Calculated properties

- ordered Ga0.75Al0.25N [Pm], N vacancy, site at 0.88 0 0.67, multiplicity 1, Wyckoff letter a: r2SCAN with HSE06 band edges (remark: further charges may be stable) E(3+/+) - E_VBM 0.36 eV, E_CBM - E(3+/+) 3.36 eV, E(+/0) - E_VBM 3.20 eV, donor ionization energy (+/0) 0.51 eV, acceptor ionization energy (0/−) 3.45 eV, E_CBM - E(0/−) 0.27 eV